A neutral Sb vacancy (site 5 of 7) in InGa6Sb7 (P1) (28-atom cell, from the pure elements) was studied in DFT (PBEsol) (remark: doubtful: a label or description may not fit the structure that was computed), where its formation energy E_f equals 2.65 eV.
Within DFT (r2SCAN), a (11-20) slab of BaIrNiCu (R3m) (6.3 Å thick film) is found to have an electronic density of states near the Fermi level (within about 0.2 eV) of 1.081 states/eV per atom.
Within HSE06+D3(BJ), a freestanding sheet of NbNi2Te2Se (P21/m) (1 layer thick) (remark: doubtful: it includes the strain energy of another functional's geometry) is found to have a formation energy per atom of -0.33 eV per atom.
Within hybrid DFT (HSE06), platinum at the nickel position (PtNi) (next to 7 Ni and 5 Ti) in Ti2Ni3 (Cmcm) (dopant: Pt, 16.7%) is found to have an electronic density of states near the Fermi level (within about 0.4 eV) of 0.451 states/eV per atom.
barium thioaluminate (BaAl2S4) (I422) was studied in r²SCAN+D4, where its formation energy per atom equals -1.79 eV per atom.
Within hybrid DFT (HSE06), indium at the aluminum position (InAl) (13-fold site) in Ti6Pt7Al16 (Fm-3m) (1-in-16 replacement) is found to have an electronic density of states near the Fermi level (within about 0.4 eV) of 0.230 states/eV per atom.
Within DFT (r2SCAN), a (001) slab of scandium digermanide (ScGe2) (Cmcm) (9.4 Å thick film) is found to have an electronic density of states near the Fermi level (within about 0.2 eV) of 0.375 states/eV per atom.
A (0001) film of Ir4Co (about 11 Å thick ({111} on the underlying cubic axes), with Ru for the outermost Ir) was studied in MS1, where its vacuum work function equals 5.13 eV.
A (100) slab of TiIn2 (Cmmm) (6.3 Å thick film) was studied in SevenNet-0 (machine-learned potential), where its E_surf equals 0.81 J m-2.
Within DFT-LDA, Mn6Ge2P (P-62m) (remark: doubtful: it includes the strain energy of another functional's geometry) is found to have a formation energy per atom of -0.07 eV per atom.
BaMgPdAl (R3m) was studied in DFT (r2SCAN), where its formation energy per atom equals -0.44 eV per atom.
Ba2SnBiO6 (Fm-3m) was studied in DFT (PBEsol), where its calculated E_gap equals 0.00 eV.
Within DFT (r2SCAN), a neutral cobalt vacancy defect (VCo) (next to 4 Al and 4 Ti) in Ti2Co3Al (P4/mmm) (supercell of 24 atoms) is found to have an electronic density of states near the Fermi level (within about 0.4 eV) of 0.510 states/eV per atom, a near-E_F spin polarization of 43.10 %, a net μ_spin per cell of 7.559 Bohr magnetons and a maximum site-projected spin moment of 1.372 Bohr magnetons.
Al2SnTe (I-42d) was studied in DFT (r2SCAN), where its stiffness matrix element C44 equals 33.12 GPa, its Poisson's ratio (Hill) equals 0.262, its polycrystalline longitudinal sound velocity equals 4.466 km/s, its transverse acoustic velocity v_T in polycrystalline form equals 2.535 km/s and its Θ_D (elastic) equals 269.1 K.
Within DFT (r2SCAN), calcium at the lanthanum position (CaLa) in LaFe (R-3m) (1-in-14 replacement) is found to have an electronic density of states near the Fermi level (within about 0.4 eV) of 1.066 states/eV per atom, a near-E_F spin polarization of -35.68 %, a net μ_spin per cell of 26.53 Bohr magnetons and a maximum site-projected spin moment of 2.696 Bohr magnetons.
Calcium at the magnesium position (CaMg) in Ba5Mg4Au4 (P-1) (1-in-8 replacement) was studied in DFT-LDA, where its electronic density of states near the Fermi level (within about 0.4 eV) equals 0.744 states/eV per atom.
Within mBEEF, germanium at the boron position (GeB) (site 2 of 2) in boron disulfide (BS2) (P21/c) (1-in-8 replacement) (remark: doubtful: it includes the strain energy of another functional's geometry) is found to have a ΔE_sub of 1.89 eV.
Within r²SCAN+SOC, a (100) slab of Nb2CuSi2 (Immm) (7.3 Å thick film) is found to have a vacuum work function of 4.32 eV.
Within DFT (PBEsol), a (100) slab of Sc2ZrIn (I4/mmm) (8.8 Å thick film) is found to have a vacuum work function of 3.53 eV.
A (110) slab of NbFe2In (Fm-3m) (4.3 Å thick film) was studied in DFT-LDA, where its electronic density of states near the Fermi level (within about 0.2 eV) equals 1.455 states/eV per atom, its near-E_F spin polarization equals -21.30 % and its maximum site-projected spin moment equals 1.864 Bohr magnetons.
Within hybrid DFT (HSE06), germanium at the silicon position (GeSi) in Cu7Si (Fm-3m) (1-in-4 replacement) is found to have a ΔE_sub of 0.16 eV.
The (11-20) surface of Hg3Zn2Te5 (R3m) (6.7 Å film) was studied in hybrid DFT (HSE06), where its electron affinity equals 3.75 eV.
Within DFT (r2SCAN), the (001) surface of NbVMo3 (Cmcm) (8.8 Å film) is found to have an electronic density of states near the Fermi level (within about 0.2 eV) of 0.714 states/eV per atom.
Within DD-PBE0, bromine at the fluorine position (BrF) (1-fold site) in cesium tetrafluoroantimonate(III) (CsSbF4) (C2) (1-in-16 replacement) is found to have a calculated largest eigenvalue gap in the neighborhood of the Fermi level of 7.448 eV and a calculated HOMO-LUMO gap of 7.448 eV.